* Th2CuAgP2O2 (P-4m2): DFT (PBEsol) ΔEf -2.0 eV per atom